- H interstitial in an amorphous In-Si mixed oxide (In:Si = 14:1 by moles of metal), mean over sites: HSE06 (relaxed in HSE06) (remark: a learned potential made the glass; not checked against measurements; some of its traps are shallow in r2SCAN, and may ionise in a larger cell) energy of a hydroxyl with two nearby trapped electrons relative to the hydride in charge state -1 -0.47 eV
- interstitial H in amorphous Sn-Zn oxide (Sn:Zn = 2:1), mean over sites: HSE06 hybrid DFT (remark: a learned potential made the glass; not checked against measurements; some of its traps are shallow in r2SCAN, and may ionise in a larger cell) energy of a hydroxyl with two nearby trapped electrons relative to the hydride in charge state -1 -1.02 eV
- H interstitial in an amorphous In-Sb mixed oxide (In:Sb = 5:1 by moles of metal), mean over sites: r2SCAN meta-GGA (remark: a learned potential made the glass; not checked against measurements; some of its traps are shallow in r2SCAN, and may ionise in a larger cell) energy of a hydroxyl with two nearby trapped electrons relative to the hydride in charge state -1 -1.13 eV
- hydrogen interstitial (H_i) in a-In-Mg-Zn-O with In:Mg:Zn = 3:1:2, mean over sites: r2SCAN meta-GGA (remark: a learned potential made the glass; not checked against measurements; some of its traps are shallow in r2SCAN, and may ionise in a larger cell) energy of a hydroxyl with two nearby trapped electrons relative to the hydride in charge state -1 -0.48 eV